When a nanosheet of SnSSe is calculated with HSE03, the theoretical min. direct gap is 1.124 eV.
We ran GGA-PBEsol on fluorite-type PtAl2 (Fm-3m) (+2% biaxial strain in the (001) plane, other dimensions held) (remark: without LO-TO splitting) and found that its maximum zone-center phonon frequency (no LO-TO splitting) is 288 cm-1.